the reaction CH3CH(CH3)OH* → CH3CH(CH2)OH* + H* on Rh(111) precovered with 1.9 acac per nm² (1.57 nm² cell, acac: acetylacetonate) was studied in optB88-vdW//rev-vdW-DF2 (remark: the same calculation in rev-vdW-DF2 missed its lab check on clean surfaces' barriers), where its activation energy from the adsorbed reactant equals 0.90 eV.